Computed values

Task: estimate the r2SCAN result for Pt impurity in NbSi₂ (P6₂22) (rich limits set by the pure elements or spontaneous vacancies, ignoring other compounds) (remark: not checked against measurements).
Answer: equilibrium interstitial diffusion activation energy Q in the Nb-rich limit, measured from its lowest-energy site 3.81 eV and equilibrium interstitial diffusion activation energy Q in the Si-rich limit, measured from its lowest-energy site 3.54 eV

Task: estimate the PBEsol on r²SCAN geometries result for Ga impurity in RuSi (Pm3̄m) (rich limits set by the pure elements or spontaneous vacancies, ignoring other compounds) (remark: not checked against measurements; this route is in doubt).
Answer: equilibrium interstitial diffusion activation energy Q in the Ru-rich limit, measured from its lowest-energy site 8.36 eV and equilibrium interstitial diffusion activation energy Q in the Si-rich limit, measured from its lowest-energy site 7.44 eV

Task: estimate the PBEsol on r²SCAN geometries result for Re impurity in Ni₂Si (Pnma) (rich limits set by the pure elements or spontaneous vacancies, ignoring other compounds) (remark: not checked against measurements; this route is in doubt).
Answer: equilibrium interstitial diffusion activation energy Q in the Ni-rich limit, measured from its lowest-energy site 5.03 eV and equilibrium interstitial diffusion activation energy Q in the Si-rich limit, measured from its lowest-energy site 5.97 eV

Q: What does r2SCAN give for Fe impurity in Ta (Im3̄m) (remark: this method missed its lab check)?
A: The equilibrium activation energy for diffusion by the interstitial mechanism, relative to its most stable site is 2.84 eV.

Task: estimate the RPBE on r²SCAN geometries result for Rh impurity in TiB₂ (P6/mmm) (rich limits set by the pure elements or spontaneous vacancies, ignoring other compounds) (remark: not checked against measurements; may not be converged with the cell's size; this route is in doubt).
Answer: equilibrium interstitial diffusion activation energy Q in the Ti-rich limit, measured from its lowest-energy site 5.98 eV and equilibrium interstitial diffusion activation energy Q in the B-rich limit, measured from its lowest-energy site 8.84 eV

Q: What does PBEsol on r²SCAN geometries give for Os impurity in HfN (Fm3̄m) (rich limits set by the pure elements or spontaneous vacancies, ignoring other compounds) (remark: not checked against measurements)?
A: The equilibrium interstitial diffusion activation energy Q in the Hf-rich limit, measured from its lowest-energy site is 6.04 eV and the equilibrium interstitial diffusion activation energy Q in the N-rich limit, measured from its lowest-energy site is 7.58 eV.

Task: estimate the PBEsol on r²SCAN geometries result for dissolved Ir in MoSi2 (I4/mmm) (rich limits set by the pure elements or spontaneous vacancies, ignoring other compounds) (remark: not checked against measurements; may not be converged with the cell's size; this route is in doubt).
Answer: equilibrium interstitial diffusion activation energy Q in the Mo-rich limit, measured from its lowest-energy site 6.47 eV and equilibrium interstitial diffusion activation energy Q in the Si-rich limit, measured from its lowest-energy site 8.28 eV

Task: estimate the RPBE on r²SCAN geometries result for Cr impurity in Nb (Im3̄m) (remark: the same calculation in r2SCAN missed its lab check).
Answer: equilibrium activation energy for diffusion by the interstitial mechanism, relative to its most stable site 2.62 eV

Task: estimate the optB86b-vdW on r²SCAN geometries result for dissolved Re in WSi2 (I4/mmm) (rich limits set by the pure elements or spontaneous vacancies, ignoring other compounds) (remark: not checked against measurements; may not be converged with the cell's size; this route is in doubt).
Answer: equilibrium interstitial diffusion activation energy Q in the W-rich limit, measured from its lowest-energy site 8.94 eV and equilibrium interstitial diffusion activation energy Q in the Si-rich limit, measured from its lowest-energy site 9.87 eV